DFT results

Calculations on the tetragonal In (001)/monoclinic Ag2ZnSiS4 (010) interface with r2SCAN+rVV10 with HSE06 band edges (remark: this method failed a lab check: a barrier's change between two metals on one substrate) yield an n-type SBH of 1.25 eV and a p-type SBH of 1.73 eV.
With r2SCAN+rVV10, we obtain for cubic CdO (100) covered by hexagonal GaN (10-10) a W_sep of 1.46 J m⁻², a shortest interatomic distance across the interface of 1.95 Å and an interface dipole Δ of 1.86 eV.
With r2SCAN+rVV10, we obtain for Li (110)/PtSi (111) (MnP type) (remark: this method failed its lab check) a W_sep of 2.46 J m⁻², a W_adh (upper limit 2 × metal surface energy) of 1.10 J m⁻² and a wetting angle θ of 0 degrees.
Calculations on CuZn (110)/ZrO2 (001) (baddeleyite structure) with r2SCAN+rVV10 (remark: this method failed a lab check: a work of adhesion's change between two substrates) yield a W_sep of 0.89 J m⁻², a W_adh (upper limit 2 × metal surface energy) of 0.89 J m⁻² and a wetting angle θ of 117 degrees.